{"formula": "4H-SiC", "sg": "P6_3mc", "case": "Rh incorporated on the Si sublattice, 4H polytype, charge 0, spin 1/2, on the hexagonal site of Si, about Cs symmetry, nucleus: C with 3 Si at 1.84 to 1.85 Å and 1 Rh at 2.06 Å, 2.06 Å from the atom with the most spin", "xc": "r2SCAN on HSE06 geometries", "net unpaired spin inside the atomic Voronoi polyhedron [electrons]": 0.190}
{"formula": "baddeleyite-type HfO2", "case": "Nb incorporated on the Hf sublattice adjacent to an O vacancy, charge -3, spin 1, on the O site with 3 Hf at a mean 2.08 Å, about C1 symmetry, nucleus: Hf with 6 O at 2.06 to 2.36 Å, 2.87 Å from the atom with the most spin", "xc": "PBEsol on HSE06 geometries", "remark": "the ground state is unsure", "net unpaired spin inside the atomic Voronoi polyhedron [electrons]": 0.156}
{"formula": "Ge", "case": "H in an interstitial position, at the measured lattice, charge 0, spin 1/2, about D3d symmetry, nucleus: Ge with 4 Ge at 2.43 to 2.45 Å, 3.71 Å from the atom with the most spin, mean of 6 alike", "xc": "PBEsol on HSE06 geometries", "remark": "this charge is never the stable one; probably depends on the cell's size", "net unpaired spin inside the atomic Voronoi polyhedron [electrons]": 0.008}
{"formula": "bixbyite In2O3", "sg": "Ia-3", "case": "Ag incorporated on the In sublattice, charge -1, spin 1/2, on the In site with 6 O at a mean 2.19 Å, about C2 symmetry, nucleus: Ag with 6 O at 2.12 to 2.52 Å, part of the defect and with the most spin", "xc": "PBEsol on HSE06 geometries", "net unpaired spin inside the atomic Voronoi polyhedron [electrons]": 0.430}
{"formula": "alpha-Al2O3", "sg": "R-3c", "case": "Mn incorporated on the Al sublattice, charge 0, spin 2, about C1 symmetry, nucleus: Mn with 6 O at 1.88 to 2.08 Å, part of the defect and with the most spin", "xc": "r2SCAN on HSE06 geometries", "net unpaired spin inside the atomic Voronoi polyhedron [electrons]": 3.683}
{"formula": "m-ZrO2", "case": "Mg incorporated on the Zr sublattice adjacent to Si incorporated on the Zr sublattice, charge -1, spin 1/2, about C1 symmetry, nucleus: Si with 4 O at 1.60 to 1.68 Å, part of the defect, 3.28 Å from the atom with the most spin", "xc": "DD-PBE0 on HSE06 geometries", "remark": "this charge is never the stable one", "net unpaired spin inside the atomic Voronoi polyhedron [electrons]": -0.001}
{"formula": "rutile SnO2", "sg": "P4_2/mnm", "case": "Y incorporated on the Sn sublattice, charge +1, spin 1, about C2v symmetry, nucleus: Sn with 6 O at 1.99 to 2.16 Å, 2.16 Å from the atom with the most spin, mean of 2 alike", "xc": "HSE06", "net unpaired spin inside the atomic Voronoi polyhedron [electrons]": -0.007, "s-projected spin magnetization within the atom's PAW sphere [electrons]": -0.003, "local p-channel spin population (PAW-sphere projection) [electrons]": -0.007, "d contribution to the site's PAW-sphere spin magnetisation [electrons]": -0.003, "f component of the site's PAW-sphere spin magnetisation [electrons]": 0.001}
{"formula": "bixbyite Y2O3", "case": "N incorporated on the O sublattice adjacent to H in an interstitial position, charge -1, spin 1/2, about C1 symmetry, nucleus: Y with 6 O at 2.27 to 2.35 Å, 3.76 Å from the atom with the most spin", "xc": "HSE06", "remark": "this charge is never the stable one", "net unpaired spin inside the atomic Voronoi polyhedron [electrons]": 0.136, "s-projected spin magnetization within the atom's PAW sphere [electrons]": 0.008, "local p-channel spin population (PAW-sphere projection) [electrons]": 0.014, "d contribution to the site's PAW-sphere spin magnetisation [electrons]": 0.073, "f component of the site's PAW-sphere spin magnetisation [electrons]": 0.003}
{"formula": "sinoite (Si2N2O)", "case": "Mn incorporated on the Si sublattice, charge -2, spin 5/2, about C1 symmetry, nucleus: Si with 1 O at 1.64 Å and 3 N at 1.65 to 1.75 Å, 3.07 Å from the atom with the most spin", "xc": "r2SCAN on HSE06 geometries", "net unpaired spin inside the atomic Voronoi polyhedron [electrons]": 0.014}
{"formula": "GaAs", "case": "Sn incorporated on the Ga sublattice adjacent to a Ga vacancy, charge 0, spin 1, about Cs symmetry, nucleus: As with 3 Ga at 2.44 to 2.46 Å, with the most spin", "xc": "HSE06", "remark": "probably depends on the cell's size", "net unpaired spin inside the atomic Voronoi polyhedron [electrons]": 0.406, "s-projected spin magnetization within the atom's PAW sphere [electrons]": 0.019, "local p-channel spin population (PAW-sphere projection) [electrons]": 0.206}
{"formula": "zircon-type ZrSiO4", "case": "P incorporated on the Si sublattice, charge -2, spin 1/2, about C1 symmetry, nucleus: Si with 4 O at 1.66 to 1.74 Å and 1 P at 2.45 Å, 2.45 Å from the atom with the most spin", "xc": "HSE06", "remark": "this charge is never the stable one", "net unpaired spin inside the atomic Voronoi polyhedron [electrons]": 0.037, "s-projected spin magnetization within the atom's PAW sphere [electrons]": 0.004, "local p-channel spin population (PAW-sphere projection) [electrons]": 0.011, "d contribution to the site's PAW-sphere spin magnetisation [electrons]": 0.005}
{"formula": "alpha-quartz SiO2", "case": "Ga incorporated on the Si sublattice adjacent to Cu in an interstitial position, charge +1, spin 1/2, about C1 symmetry, nucleus: Si with 4 O at 1.59 to 1.64 Å, 2.82 Å from the atom with the most spin", "xc": "DD-PBE0 on HSE06 geometries", "net unpaired spin inside the atomic Voronoi polyhedron [electrons]": 0.001}
{"formula": "hexagonal La2O3", "sg": "P-3m1", "case": "Ni on La's site, charge 0, spin 3/2, about C3v symmetry, nucleus: La with 7 O at 2.36 to 2.77 Å, 3.93 Å from the atom with the most spin, mean of 6 alike", "xc": "PBEsol on HSE06 geometries", "net unpaired spin inside the atomic Voronoi polyhedron [electrons]": 0.008}
{"formula": "beta-Si3N4", "sg": "P6_3/m", "case": "Ag incorporated on the Si sublattice, charge -1, spin 1, about Cs symmetry, nucleus: Si with 4 N at 1.64 to 1.75 Å, 3.0 Å from the atom with the most spin, mean of 2 alike", "xc": "r2SCAN on HSE06 geometries", "net unpaired spin inside the atomic Voronoi polyhedron [electrons]": 0.000}
{"formula": "ZnO", "case": "Ag incorporated on the Zn sublattice adjacent to Li incorporated on the Zn sublattice, charge 0, spin 1, about Cs symmetry, nucleus: Zn with 4 O at 1.92 to 2.01 Å, 3.34 Å from the atom with the most spin, mean of 2 alike", "xc": "PBEsol on HSE06 geometries", "net unpaired spin inside the atomic Voronoi polyhedron [electrons]": 0.011}
{"formula": "GaN", "case": "Fe incorporated on the Ga sublattice adjacent to Sn incorporated on the Ga sublattice, charge 0, spin 2, about Cs symmetry, nucleus: Sn with 4 N at 2.00 to 2.07 Å, part of the defect, 3.25 Å from the atom with the most spin", "xc": "HSE06", "net unpaired spin inside the atomic Voronoi polyhedron [electrons]": 0.001, "s-projected spin magnetization within the atom's PAW sphere [electrons]": -0.001, "local p-channel spin population (PAW-sphere projection) [electrons]": 0.001, "d contribution to the site's PAW-sphere spin magnetisation [electrons]": 0.001, "f component of the site's PAW-sphere spin magnetisation [electrons]": 0.001}
{"formula": "Si", "case": "Au on a lattice site adjacent to Se on a lattice site, charge +2, spin 1/2, about Cs symmetry, nucleus: Si with 3 Si at 2.32 to 2.38 Å and 1 Au at 2.43 Å, 4.04 Å from the atom with the most spin, mean of 2 alike", "xc": "PBEsol on HSE06 geometries", "net unpaired spin inside the atomic Voronoi polyhedron [electrons]": 0.062}
{"formula": "diamond (C)", "case": "Be on a lattice site adjacent to Be on a lattice site, charge +1, spin 1/2, about Cs symmetry, nucleus: C with 3 C at 1.51 to 1.52 Å and 1 Be at 1.80 Å, with the most spin", "xc": "r2SCAN on HSE06 geometries", "net unpaired spin inside the atomic Voronoi polyhedron [electrons]": 0.269}
{"formula": "GaP", "case": "Sn incorporated on the P sublattice, charge +1, spin 1, about C3v symmetry, nucleus: P with 4 Ga at 2.35 to 2.36 Å, 7.72 Å from the atom with the most spin, mean of 6 alike", "xc": "HSE06", "remark": "the ground state is unsure", "net unpaired spin inside the atomic Voronoi polyhedron [electrons]": 0.021, "s-projected spin magnetization within the atom's PAW sphere [electrons]": 0.001, "local p-channel spin population (PAW-sphere projection) [electrons]": 0.014}
{"formula": "α-quartz GeO2", "sg": "P3121", "case": "F on O's site next to Y on Ge's site, charge -1, spin 1/2, about C1 symmetry, nucleus: Y with 3 O at 2.06 to 2.09 Å and 1 F at 2.16 Å, part of the defect, 3.11 Å from the atom with the most spin", "xc": "r2SCAN on HSE06 geometries", "remark": "this charge is never the stable one", "net unpaired spin inside the atomic Voronoi polyhedron [electrons]": 0.040}
{"formula": "HfSiO4", "sg": "I41/amd", "case": "La on Hf's site, charge +1, spin 1, about C1 symmetry, nucleus: Si with 4 O at 1.60 to 1.65 Å, 1.65 Å from the atom with the most spin, mean of 2 alike", "xc": "PBEsol on HSE06 geometries", "remark": "the defect's images may have set the spin's place", "net unpaired spin inside the atomic Voronoi polyhedron [electrons]": -0.005}
{"formula": "anatase TiO2", "sg": "I4_1/amd", "case": "Y incorporated on the Ti sublattice, charge 0, spin 1/2, about C2v symmetry, nucleus: Y with 6 O at 2.12 to 2.33 Å, part of the defect, 2.33 Å from the atom with the most spin", "xc": "HSE06", "remark": "a lower, rearranged state exists", "net unpaired spin inside the atomic Voronoi polyhedron [electrons]": -0.001, "s-projected spin magnetization within the atom's PAW sphere [electrons]": -0.001, "local p-channel spin population (PAW-sphere projection) [electrons]": -0.002, "d contribution to the site's PAW-sphere spin magnetisation [electrons]": -0.003}